Formula & System & Theory & Remark & ¹⁷O NMR quadrupolar coupling parameter C_Q [MHz] & Quadrupolar asymmetry \\
\hline
a-InGaZnO (In:Ga:Zn = 5:1:3) & O atom (bonded to 3 In and 1 Zn; 3.24 Å from the defect) at an O vacancy (charge +2; the missing O was bonded to 3 In and 1 Zn; nearest metals Zn at 2.1 Å, In at 2.5 Å, In at 2.6 Å, In at 2.8 Å and Zn at 3.1 Å) & r2SCAN & such values missed their lab check; a learned potential made the glass; includes a lasting rearrangement of the glass & -2.78 & 0.70 \\